- thermal ALD of NiAl on Al-terminated NiAl(100) from Ni(Me-amd)2, then Al(CH3CH(CH2)CH3)3, doses: 10 Pa for 2 s then 100 Pa for 10 s, with 5 s purges, Me-amd: N,N'-dimethylacetamidinate: a mean-field microkinetic model on rev-vdW-DF2 (worse than guessing on published processes) (remark: this model missed its lab check; growth from the precursor alone may be false; the precursor already loosens a ligand as it lands; the model has no sink for the precursor's carbon, so any that stays limits growth; saturation is unsure, as dense layers rebuild the surface; by-products leave only because the model's crowding weakens their binding; unlimited, CVD-like growth from an endless supply of gas, off the film's composition, with solid C favoured; the amount may depend on the film's assumed reach; the co-reactant alone keeps depositing its own metal; not yet steady) net Al deposition per ALD cycle at 200 °C 940 atoms/nm², net Ni deposition per ALD cycle at 200 °C 620 atoms/nm²
- hydroxylated hexagonal La2O3(0001), with 10.0 OH per nm², reaction O-H* + Zr(NEtMe)4 → O-Zr(NEtMe)3* + HNEtMe (first ligand exchange), 1.20 nm² cell: transition-state theory on r2SCAN+rVV10 (remark: this method missed its lab check on barriers; crowded by its periodic images) log10 k_ads→TS (k in s⁻¹) at 100 °C 11.2, log10 k_ads→TS (k in s⁻¹) at 200 °C 11.5, log10 k_ads→TS (k in s⁻¹) at 300 °C 11.8, log10 k_ads→TS (k in s⁻¹) at 400 °C 11.9
- the sublimation 1/2 Mn2(C4H14NSi2)4(s) → MnC8H28N2Si4(g) (C4H14NSi2 has SMILES C[SiH](C)[N-][SiH](C)C), molecular crystal, space group P-1, 1 formula unit per primitive cell: r2SCAN-D4//rev-vdW-DF2 (remark: the same calculation in rev-vdW-DF2 missed its lab check on differences between like compounds; the crystal's bond lengths may be wrong, to judge by measurements) solid-to-gas enthalpy change at 298 K 168.4 kJ mol⁻¹
- AlP (F-43m) with S on 1.56% of the P sites (3.8×10²⁰ cm⁻³), periodic array of neutral dopants, at the undoped r2SCAN lattice, no spin-orbit coupling: LAK on r2SCAN geometries (remark: the same calculation in HSE06 missed its lab check) theoretical band gap change of the undoped host at the same electron concentration in a jellium background -0.001 eV, electron optical effective mass (undoped host, same electron concentration, jellium background) 0.419 m_0, unscreened plasma energy ħω_p of the undoped host at the same electron density in jellium 1.12 eV
- alpha-As2Te3, point defect Ni_{i}, using elemental reference phases for the atomic chemical potentials: rev-vdW-DF2 with HSE06 band edges (remark: a lower state may be missing; not checked against measurements) defect formation enthalpy with the Fermi energy at midgap 0.13 eV, energetically most favorable charge state, Fermi level halfway between VBM and CBM 0.00 e
- 3C-SiC(001)-2×1, otherwise covered with H, reaction CH3* + H* → CH2* + H2(g) (elimination from an adsorbed fragment; the group's H leaves with the other site's H) at the two atoms of one dimer (Si-CH3 and Si-H), 1.52 nm² supercell: rev-vdW-DF2//r2SCAN+rVV10 (remark: not checked against measurements) reaction energy with products still adsorbed 3.29 eV
- α-quartz SiO2 in P3221, Mg on Si's site next to interstitial Li, net spin 2 μB at charge +1 and 1 μB at charge 0: r2SCAN meta-GGA (remark: the spin is unsure) configuration-coordinate difference ΔQ between the q = +1 and q = 0 equilibrium geometries 1.32 amu^½ Å, maximum atomic displacement between charge states +1 and 0 0.09 angstrom
- low-density non-crystalline InGaZnO4 (mass density 5.53 g/cm³), O atom (neighbours Zn at 1.96 Å (which has 4 O), In at 2.05 Å (6 O), In at 2.07 Å (6 O)), pristine structure from quench run 8, 1 eV line broadening, absolute energy scale set by the measured peak of ZnO: r2SCAN with a full core hole (remark: not checked against measurements; a learned potential made the glass) σ_peak (O K-edge absorption, 1st of 3 peaks) 0.96 Mb, peak absorption cross section at the oxygen K edge (2nd peak out of 3) 0.78 Mb, oxygen K-edge X-ray absorption cross section at peak 3 of 3 0.67 Mb
- [GeOF(OH)]2− in water, S = 0 state in trigonal-pyramidal geometry: B3LYP-D4/C-PCM with no outer waters internuclear distance of the Ge–F bond 1.992 angstrom, Ge–O_oxo distance 1.773 angstrom, bond distance between germanium and the hydroxyl oxygen 1.970 angstrom
- transfer of one fluorine atom from adsorbed Al(CH3CH(CH2)CH3)F2 to the Al/Ru-terminated RuAl(110) surface leaving adsorbed Al(CH3CH(CH2)CH3)F: optB88-vdW//rev-vdW-DF2 (remark: this method puts whole depositions too far uphill) ΔE_rxn (species adsorbed separately) 0.57 eV
- Si0.5Ge0.5(100)-(2×1), with one H on each dimer atom, etch step (*GeH)(*Si)2Si(OH) + H2O(g) + H2O(g) → (*GeH)(*Si)Si(OH)2 + *SiH + H2O(g) (H2O breaking the Si-Si back bond, with a second H2O as the proton's relay), at the Si that starts bonded to O at 1.66, Si at 2.35, Si at 2.36 and Ge at 2.47 Å, whose 2.36 Å bond breaks, 1.22 nm² cell: r2SCAN+rVV10 (remark: its k-points omit Γ, so the gap may be too wide; one random arrangement of the alloy) energy of the highest occupied state of the initial slab, referenced to vacuum -4.98 eV, vacuum-aligned LUMO level of the starting slab -3.36 eV, highest occupied orbital energy ε_HOMO of the slab relative to E_vac (post-step, any volatile product removed) -4.95 eV
- Co in P63/mmc, [0001] step on the (10-10) surface, no reconstruction, monolayer-high: LDA on rescaled PBEsol geometries (remark: the same calculation in r2SCAN+rVV10 missed its lab check) step energy per unit length normalized to that of the step along [-12-10] 1.30, line energy of an isolated step (extrapolated from terraces 3.7 to 13.5 Å wide) 179.5 meV/Å